With r2SCAN-L, we obtain for NiPtSb2 (space group P-3m1) a D(E) averaged from about 0.2 eV below to about 0.2 eV above EF of 0.561 states/eV per atom and a Fermi-surface average of vF of 6.176 10⁵ m/s.
With optB86b-vdW, we obtain for ordered Ba2Zn0.5Cd0.5 (space group Cmmm) ((001) plane strained biaxially by -4.5%, remaining dimensions unchanged) a D(E) averaged from about 0.2 eV below to about 0.2 eV above EF of 1.059 states/eV per atom.
With r2SCAN+rVV10, we obtain for MoRu5 (space group P-62m) a D(E) averaged from about 0.2 eV below to about 0.2 eV above EF of 0.743 states/eV per atom.
Calculations on MnAu5 (space group P-62m) ([0001]–[1-100] shear strain: +4.5%) with DFT-r2SCAN yield a D(E) averaged from about 0.2 eV below to about 0.2 eV above EF of 0.333 states/eV per atom, a DOS spin polarization near EF of -19.18 %, a maximum spin magnetic moment on a single atom of 4.427 μB, an elastic strain energy of 2.742 meV per atom and a τ_shear of 1.160 GPa.
With TM, we obtain for NiAs-type ScTe (space group P63/mmc) (uniaxial [11-20] strain of -1.5%) a D(E) averaged from about 0.2 eV below to about 0.2 eV above EF of 0.798 states/eV per atom, a Fermi-surface average of vF of 3.234 10⁵ m/s and an applied uniaxial stress (σ > 0 for tension) of -0.951 GPa.
With DFT-PBEsol, we obtain for HfAg2Au (space group I4/mmm) (fixed TiAg2Au cell) a D(E) averaged from about 0.2 eV below to about 0.2 eV above EF of 0.502 states/eV per atom and a Fermi-surface average of vF of 4.626 10⁵ m/s.
With HSEsol, we obtain for Ga3NSb2 (space group I-4m2) a D(E) averaged from about 0.2 eV below to about 0.2 eV above EF of 0.143 states/eV per atom.
Calculations on TiNbMoSi6 (space group P2) with DFT-HSE06 yield a D(E) averaged from about 0.2 eV below to about 0.2 eV above EF of 0.256 states/eV per atom.
With DFT-r2SCAN, we obtain for Sc2PdAg (space group Fm-3m) a D(E) averaged from about 0.2 eV below to about 0.2 eV above EF of 0.709 states/eV per atom, a Fermi-surface average of vF of 5.352 10⁵ m/s, a shear modulus (VRH average) of 34.24 GPa, an E_Hill of 92.64 GPa, a second-order elastic constant C11 of 144.3 GPa and a second-order elastic constant C12 of 85.09 GPa.
Calculations on NbCuCo4 (space group F-43m) with LDA (VWN) yield a D(E) averaged from about 0.2 eV below to about 0.2 eV above EF of 1.462 states/eV per atom, a DOS spin polarization near EF of -54.72 % and a maximum spin magnetic moment on a single atom of 0.799 μB.
Calculations on ScHfAl4 (space group F-43m) with DFT (LDA) yield a D(E) averaged from about 0.2 eV below to about 0.2 eV above EF of 0.355 states/eV per atom.
Calculations on Rh3Cu2In (space group P4/mmm) with DFT-r2SCAN yield a D(E) averaged from about 0.2 eV below to about 0.2 eV above EF of 0.831 states/eV per atom, a DOS spin polarization near EF of -42.70 %, a maximum spin magnetic moment on a single atom of 0.898 μB, a direction-averaged Drude plasma frequency of 5.036 eV, an in-plane Drude plasma frequency of 5.160 eV and a c-axis Drude plasma frequency of 4.777 eV.
With DFT-r2SCAN, we obtain for MgHfPd2 (space group Fm-3m) ((111) plane strained biaxially by +3%, remaining dimensions unchanged) a D(E) averaged from about 0.2 eV below to about 0.2 eV above EF of 0.561 states/eV per atom, a Fermi-surface average of vF of 6.360 10⁵ m/s, an elastic strain energy of 27.58 meV per atom and an average in-plane stress (tensile positive) of 8.043 GPa.
With optB88-vdW, we obtain for Ag2Zn (space group I4/mmm) (biaxially strained by -1.2% in the (100) plane) a D(E) averaged from about 0.2 eV below to about 0.2 eV above EF of 0.283 states/eV per atom, a Fermi-surface average of vF of 11.64 10⁵ m/s and an average in-plane stress (tensile positive) of -0.963 GPa.
With DFT-r2SCAN, we obtain for BaAuIn3 (space group I4mm) a D(E) averaged from about 0.2 eV below to about 0.2 eV above EF of 0.377 states/eV per atom, a direction-averaged Drude plasma frequency of 5.229 eV, an in-plane Drude plasma frequency of 5.513 eV, a c-axis Drude plasma frequency of 4.610 eV, a direction-averaged resistivity scaling figure of merit (ρ0λ) of 15.98 10⁻¹⁶ Ω m² and an in-plane ρλ product of 14.06 10⁻¹⁶ Ω m².
With vdW-DF, we obtain for TiPtNiZn (space group I-4m2) a D(E) averaged from about 0.2 eV below to about 0.2 eV above EF of 0.625 states/eV per atom and a Fermi-surface average of vF of 1.958 10⁵ m/s.
With r2SCAN+rVV10, we obtain for fluorite-type CoSi2 (space group Fm-3m) a D(E) averaged from about 0.2 eV below to about 0.2 eV above EF of 0.323 states/eV per atom, a Fermi-surface average of vF of 7.879 10⁵ m/s, a direction-averaged Drude plasma frequency of 6.567 eV and a direction-averaged resistivity scaling figure of merit (ρ0λ) of 9.307 10⁻¹⁶ Ω m². As measured, it has a plasma energy of 5.8 eV (optical).
Calculations on Ti4AuInC2 (space group P-6m2) with DFT-PBEsol (remark: doubtful: the average over energy may be far from the value at the Fermi level itself, and can even change the other way) yield a D(E) averaged from about 0.2 eV below to about 0.2 eV above EF of 0.677 states/eV per atom.
With rev-vdW-DF2, we obtain for Ca2RhPt3 (space group R-3m) a D(E) averaged from about 0.2 eV below to about 0.2 eV above EF of 0.421 states/eV per atom.
Calculations on AgAl6 (space group C2/m) (fixed CuAl6 cell) with r2SCAN+SOC yield a D(E) averaged from about 0.2 eV below to about 0.2 eV above EF of 0.362 states/eV per atom.
Calculations on PdAlTe4 (space group C2/m) (-0.8% biaxial strain in the (001) plane) with DFT-r2SCAN yield a D(E) averaged from about 0.2 eV below to about 0.2 eV above EF of 0.429 states/eV per atom.
Calculations on HfPt2Ga (space group P63/mmc) ((11-20) plane strained biaxially by +1.5%, remaining dimensions unchanged) with DFT-HSE06 yield a D(E) averaged from about 0.2 eV below to about 0.2 eV above EF of 0.309 states/eV per atom, an elastic strain energy of 10.39 meV per atom and an average in-plane stress (tensile positive) of 6.264 GPa.
Calculations on B2 LuZn (space group Pm-3m) with DFT-r2SCAN yield a D(E) averaged from about 0.2 eV below to about 0.2 eV above EF of 0.653 states/eV per atom and a Fermi-surface average of vF of 5.246 10⁵ m/s.
Calculations on Ca6Al2N (space group C2/m) with WC yield a D(E) averaged from about 0.2 eV below to about 0.2 eV above EF of 1.102 states/eV per atom.
Calculations on In4BP4Sb (space group R3m) (P = 3 GPa) with DFT-HSE06 (remark: doubtful) yield a D(E) averaged from about 0.2 eV below to about 0.2 eV above EF of 0.067 states/eV per atom.
Calculations on Pd2Si3 (space group P63/mmc) with DFT-HSE06 yield a D(E) averaged from about 0.2 eV below to about 0.2 eV above EF of 0.223 states/eV per atom.
Calculations on VS2 (space group R-3m) (on the lattice of TaS2) with TM yield a D(E) averaged from about 0.2 eV below to about 0.2 eV above EF of 0.432 states/eV per atom, a Fermi-surface average of vF of 1.157 10⁵ m/s, a DOS spin polarization near EF of 96.09 % and a maximum spin magnetic moment on a single atom of 1.140 μB.
With BLYP+SOC, we obtain for ScHfIrCu (space group F-43m) a D(E) averaged from about 0.2 eV below to about 0.2 eV above EF of 0.746 states/eV per atom and a Fermi-surface average of vF of 3.474 10⁵ m/s.
With MS2, we obtain for Ti2AlSi (space group P4/mmm) a D(E) averaged from about 0.2 eV below to about 0.2 eV above EF of 0.588 states/eV per atom and a Fermi-surface average of vF of 5.061 10⁵ m/s.
Calculations on PtPdSi4 (space group P4/mmm) with DFT-PBEsol yield a D(E) averaged from about 0.2 eV below to about 0.2 eV above EF of 0.332 states/eV per atom.
With DFT (LDA), we obtain for Ru2Ge (space group P-62m) a D(E) averaged from about 0.2 eV below to about 0.2 eV above EF of 0.911 states/eV per atom.
With r2SCAN+rVV10, we obtain for TaRhPtCu (space group F-43m) a D(E) averaged from about 0.2 eV below to about 0.2 eV above EF of 0.691 states/eV per atom and a Fermi-surface average of vF of 3.950 10⁵ m/s.